Simulation summary

Sb₂SeTe₂, atomically thin sheet, strained +0.75% along both in-plane axes by DFT-LDA (remark: doubtful) → ionisation energy 5.6 eV
SnSSe, atomically thin sheet, uniaxially strained by +2.4% along a shortest lattice vector, transverse dimensions unchanged by HSE06@PBE (remark: doubtful) → ionisation energy 7.0 eV
copper(II) fluoride (CuF₂), atomically thin sheet by MS2 → ionisation energy 7.8 eV
Mo2SSe3, sheet, +1.5% uniaxial strain along a shortest lattice vector by GGA-PBE (remark: doubtful) → ionisation energy 5.3 eV